Simulation summary

- O₂* dissociation to 2 O* on Cp/Ru(0001) at 1.3 Cp/nm², 1.59 nm² cell: RPBE//rev-vdW-DF2 (remark: an adsorbed state may be short-lived; it may split as it lands) reaction barrier measured from the adsorbed reactant 0.02 eV